CuMn2F6 in C2, no. 5 | DFT-r2SCAN | calculated band gap Eg 0.3 eV